crystal	symmetry	case	method	remark	electron mobility μn in the solar cell [cm2/V·s]	μp in the cell [cm2/V·s]
SiTeS	Cc, #9	light: 450, lifetime: 1, gap: HSE06, bands: semilocal	AMSET (on r²SCAN's bands)	-	61.9	49.6
Zn3CdSi4As8	P1, #1	-	AMSET (on r²SCAN's bands)	-	467.6	307.3
SrAg2O2	I41/amd	light: 405, lifetime: 1, gap: HSE06, bands: semilocal	AMSET (on r²SCAN's bands)	-	8.7	4.0
Cd3Mg2Ge5P10	I-4, #82	light: 520, lifetime: 1, gap: HSE06, bands: semilocal	AMSET (on r²SCAN's bands)	-	518.7	245.7
CuKS	P63/mmc, #194	-	AMSET (on r²SCAN's bands)	-	147.1	29.3
PbSr4Te5	I4/m, #87	light: 638, lifetime: 1, gap: HSE06, bands: semilocal, shift: -0.12	AMSET (on r²SCAN's bands)	with an input set by hand	30.6	8.9
InZn2AgSe4	I-42m, #121	-	AMSET (on r²SCAN's bands)	-	680.6	40.7
ZnGaAlAs2Se	Pmn21	-	AMSET (on r²SCAN's bands)	-	1326.3	204.7
MgInAlSiAs4	I-4	light: lamp, lifetime: 1, gap: HSE06, bands: semilocal	AMSET (on r²SCAN's bands)	-	692.6	126.5
HgZn3Se4	I-42m	light: lamp, lifetime: 1, gap: HSE06, bands: semilocal	AMSET (on r²SCAN's bands)	-	462.3	29.3
AlCdSbSe	Pca21, #29	-	AMSET (on r²SCAN's bands)	-	665.2	102.5
SbI2Cl	P-1	light: 405, lifetime: 1, gap: HSE06, bands: semilocal	AMSET (on r²SCAN's bands)	-	4.8	2.0
Ga3In2Cu3P2S6	I-42m, #121	-	AMSET (on r²SCAN's bands)	-	787.8	50.8
Sr4Sb2Te	I-42d	light: 638, lifetime: 1, gap: HSE06, bands: semilocal	AMSET (on r²SCAN's bands)	-	8.4	44.8
TeS2	Ama2	light: 520, lifetime: 1, gap: HSE06, bands: semilocal, shift: -0.32	AMSET (on r²SCAN's bands)	with an input set by hand	16.7	2.5
Au2RaS2	I41/amd, #141	light: 405, lifetime: 1, gap: HSE06, bands: semilocal	AMSET (on r²SCAN's bands)	-	13.8	4.8
TeSe2	Ama2, #40	light: 520, lifetime: 1, gap: HSE06, bands: semilocal	AMSET (on r²SCAN's bands)	-	29.6	13.8
Zn3TeSe2	I-4m2, #119	light: lamp, lifetime: 1, gap: HSE06, bands: semilocal	AMSET (on r²SCAN's bands)	-	531.3	85.2
Ga4ZnAs4S	R3m, #160	-	AMSET (on r²SCAN's bands)	-	3238.0	266.0
Cd4HgS5	I-4, #82	light: lamp, lifetime: 1, gap: HSE06, bands: semilocal	AMSET (on r²SCAN's bands)	-	259.7	15.6
MgSnAsP	I212121	light: sun, lifetime: 1, gap: HSE06, bands: semilocal	AMSET (on r²SCAN's bands)	-	1099.9	108.9
Zn8Se7S	F-43m, #216	light: 520, lifetime: 1, gap: HSE06, bands: semilocal	AMSET (on r²SCAN's bands)	-	442.6	40.7
chalcopyrite CdSiAs2	-	light: lamp, lifetime: 1, gap: G0W0, bands: semilocal	AMSET (on r²SCAN's bands)	-	2408.6	357.7
Rb5K4Pt2C4I5	C2/m	light: sun, lifetime: 1, gap: HSE06, bands: semilocal	AMSET (on r²SCAN's bands)	-	13.9	3.6
AlCd2CuSe4	I-42m, #121	light: lamp, lifetime: 1, gap: HSE06, bands: semilocal	AMSET (on r²SCAN's bands)	-	446.5	8.2
Ba2AsI	R-3m, #166	light: lamp, lifetime: 1, gap: HSE06, bands: semilocal	AMSET (on r²SCAN's bands)	-	19.2	1.3
CdMgGe2P4	I-4, #82	light: 520, lifetime: 1, gap: G0W0, bands: semilocal	AMSET (on r²SCAN's bands)	-	395.6	221.7
MgAg2SiTe4	I-4, #82	light: sun, lifetime: 1, gap: HSE06, bands: semilocal	AMSET (on r²SCAN's bands)	-	221.7	72.5
BeCd3Te4	Pmn21, #31	-	AMSET (on r²SCAN's bands)	-	405.9	47.3
2H-ZnSe	-	light: 520, lifetime: 1, gap: G0W0, bands: semilocal	AMSET (on r²SCAN's bands)	-	458.1	29.1
AlGa5In4Cu10S20	I-4, #82	light: 638, lifetime: 1, gap: HSE06, bands: semilocal	AMSET (on r²SCAN's bands)	-	606.6	32.9
beta-Cu2BaS2	-	-	AMSET (on r²SCAN's bands)	-	59.7	5.5